First-principles data

Formula, Symmetry, Case, Method, Remark, Result
TiIrAl2, No. 119, -, PET-OMAD-S (machine-learned potential), doubtful: it relaxed to a cell whose proportions differ from the given one's by over 8%, volume 14.6 Å3/atom
(100) BaMg2Si2 surface, No. 139, 6.9 Å slab, r2SCAN, -, mean NN distance 2.725 Å; slab thickness between the outermost nuclei 4.794 Å; shortest nearest-neighbor distance 2.382 Å
(11-20) Au3In3Sb surface, No. 148, 8.3 Å slab, r2SCAN, -, surface energy per unit area 0.31 J/m²
RbNaSe, No. 129, -, HSE06, -, calculated bandgap 2.89 eV